Q: What does evGW0 give for Br1 O4 Sc3 (space group Cmcm)?
A: The calculated band gap is 7.03 eV.

Q: What does HSE06 give for AgBiS2 (space group R-3m)?
A: The calculated band gap is 1.09 eV.
When AgBiS2 (phase not stated) is measured, the band gap is 0.9 eV (reflectivity).

Q: What does G0W0 with spin-orbit coupling give for chalcopyrite BeSiAs2 (space group I-42d)?
A: The calculated band gap is 1.81 eV.

Task: estimate the HSE06 result for Cu2 S2 Si1 Te2 Zn1 (space group C2).
Answer: calculated band gap 1.83 eV

Task: estimate the HSE06 result for N1 O6 Ta3 (space group Cm).
Answer: calculated band gap 3.38 eV

Task: estimate the r2SCAN result for Cu5 Si1 (space group R32).
Answer: calculated band gap 0.00 eV

Q: What does an optimally tuned hybrid give for K3 P1 S4 (space group Pnma)?
A: The calculated band gap is 5.34 eV.

Task: estimate the DD-r2SCANH with spin-orbit coupling result for Hf1 O5 Te1 (space group Cc).
Answer: calculated band gap 3.94 eV